Calculated properties

According to HSE06 hybrid DFT, Mo4Al3Pt [Fmm2] (remark: doubtful: it includes the strain energy of another functional's geometry) has a formation energy per atom of -0.3 eV/atom. At the HSE06 hybrid DFT level, InAl3N2As2 [Cm] shows a formation energy per atom of -0.4 eV/atom. At the DFT-LDA level, B5P3BiSb [R3m] (remark: doubtful: it includes the strain energy of another functional's geometry) shows a formation energy per atom of 0.2 eV/atom. At the r2SCAN+D3(BJ) level, BaCaCdSe3 [Cmcm] (remark: doubtful: it includes the strain energy of another functional's geometry) shows a formation energy per atom of -1.8 eV/atom. According to PET-OMAD-S (machine-learned potential), Ba2ZnIn [Fm-3m] has a formation energy per atom of -0.3 eV/atom. According to SOGGA11, Mg4SnSiO8 [F-43m] has a formation energy per atom of -2.1 eV/atom. According to HSE06 hybrid DFT, Sb2Te5 [Fdd2] has a formation energy per atom of 0.0 eV/atom. According to r2SCAN meta-GGA, CaCdSn [P63mc] has a formation energy per atom of -0.6 eV/atom.